| Formula | Case | Method | I–H bond distance in the adsorbate [Å] |
|---|---|---|---|
| HI* on Si-terminated IrSi(011) (b < a < c) at a preadsorbed I coverage of 8.9 nm⁻² | 1.57 nm² cell | rev-vdW-DF2 | 1.65 |